First-principles data

r²SCAN+rVV10 predicts that AlEt3 adsorbed on bare Si0.5Ge0.5(100), with buckled dimers (p(2×2)) (associative (non-dissociative) adsorption at 0.82 nm⁻²) (remark: one random arrangement of the alloy; at best metastable, as a reacted form is lower in r2SCAN+rVV10) has a minimum Al-Ge distance between adsorbate Al and surface Ge of 2.61 angstrom, a largest change in C–H bond distance upon adsorption of 0.084 angstrom, a largest change in Al–C bond distance upon adsorption of 0.070 angstrom and a largest change in d(C–C) from the free to the adsorbed molecule of -0.047 angstrom. r²SCAN+rVV10 gives AlEt3 adsorbed on bare Ge(100), with buckled dimers (p(2×2)) (associative (non-dissociative) adsorption at 0.78 nm⁻²) (remark: at best metastable, as a reacted form is lower in r2SCAN+rVV10) a minimum Al-Ge distance between adsorbate Al and surface Ge of 2.62 angstrom, a largest change in Al–C bond distance upon adsorption of 0.053 angstrom, a largest change in C–H bond distance upon adsorption of 0.050 angstrom and a largest change in d(C–C) from the free to the adsorbed molecule of -0.032 angstrom.